First-principles data

Compound & Case & Method & Remark & Result \\
\hline
amorphous Si3N4 with 4.3 NH2 and 4.3 NH per nm² & reaction [C5H7O2]* + Ru(chd)(CO)3 → [C5H7O2]Ru(chd)(CO)2* + CO (Ru(chd)(CO)3 = tricarbonyl(1,3-cyclohexadiene)ruthenium) at a full inhibitor layer of acetylacetone (enol) (bound by Hacac + NH2* → C5H7O2* + NH3; 3.4 per nm²), less one molecule per cell,, 1.16 nm² cell & HSE06-D3(BJ)//r2SCAN+rVV10 & not checked against measurements; its edge-sharing tetrahedra may be unusually reactive; one patch of a glass that a learned potential made; the separated products may be too high; the slab has a lower form & reaction energy (from the separated reactants to the separated products) 0.87 eV \\
surface reaction CH3OH_ads → CH2OH_ads + H_ads on NiAl(110), Al/Ni termination & - & r2SCAN+rVV10//rev-vdW-DF2 & not checked against measurements & reaction energy (each species adsorbed separately) 0.39 eV \\
cyclo[CH(SiI2)CHCHCHCH]* → cyclo[CH(SiI)CHCHCHCH]* + I* on the Si-terminated (110) surface of Mo3Si & - & r2SCAN+rVV10//rev-vdW-DF2 & not checked against measurements & reaction energy (each species adsorbed separately) 0.14 eV \\
reaction Rh(CH3NC(CH2)NCH3)(CO)2* → Rh(CO)2* + CH3NC(CH2)NCH3* on Si-terminated MnP-type RhSi(011) (axes b < a < c) & - & optB88-vdW//rev-vdW-DF2 & this method puts whole depositions too far uphill & reaction energy (each species adsorbed separately) -0.18 eV \\
the reaction RuCp2* + H* → Ru(Cp)* + CpH* on Ru(0001) & - & rev-vdW-DF2 & this method puts whole depositions too far uphill & reaction energy (each species adsorbed separately) -1.63 eV \\
IrCl(CO)3 + H → Ir(CO)3 + HCl reaction with all species adsorbed on Ir(111) & - & RPBE//rev-vdW-DF2 & this method puts whole depositions too far uphill & reaction energy (each species adsorbed separately) 0.60 eV \\
otherwise H-covered 4H-SiC(0001) with bilayer steps & reaction SiH2(g) → SiH2* (addition to dangling bonds; one Si atom bonds to the bare site) at a bare C atom at a step's edge, a neighbouring C bears H, 2.62 nm² cell & HSE06-D3(BJ)//r2SCAN+rVV10 & not checked against measurements; a structure isn't fully relaxed & reaction energy (from the separated reactants to the product) -3.37 eV \\
splitting of surface-bound CH3NH into surface-bound CH2NH and one hydrogen adatom on the silicon/titanium-terminated (131) face of C54 TiSi2 (a-axis shortest, c-axis longest) & - & rev-vdW-DF2 & not checked against measurements & reaction energy (each species adsorbed separately) 0.16 eV \\
surface reaction H2O_ads → OH_ads + H_ads on CoSi2(110), Co/Si termination & - & r2SCAN+rVV10//rev-vdW-DF2 & not checked against measurements & reaction energy (each species adsorbed separately) -0.90 eV \\
CH3C(CH)CH2 + O → CH3C(CH)CH + OH reaction with all species adsorbed on Mo(110) & - & rev-vdW-DF2 & not checked against measurements & reaction energy (each species adsorbed separately) 0.67 eV \\
amorphous Al2O3 with 7.2 OH per nm² & reaction O-H* + butanal → O-(butanal·H)*, 1.11 nm² cell & r2SCAN+rVV10 & not checked against measurements; includes a surface proton's move; one patch of a glass that a learned potential made; other bonds change too; the slab has a lower form & reaction energy (from the separated reactants to the adsorbed products) -0.36 eV \\
hydroxylated m-ZrO2(-111) with 4.5 bridging OH/nm² & reaction C4H12NOSi* + H2O → C4H13NOSi + OH* at a full inhibitor layer of bis(dimethylamino)dimethylsilane (bound by SiMe2(NMe2)2 + H* → SiC4H12N* + C2H7N; 2.3 per nm²), simulation cell cross-section 1.33 nm² & ωB97M-V//r2SCAN+rVV10 & r2SCAN+rVV10 missed its lab check on layers' densities and losses & reaction energy (from the separated reactants to the adsorbed products) -0.14 eV; reaction energy (from the separated reactants to the separated products) 1.37 eV; desorption energy of the gaseous product 1.52 eV \\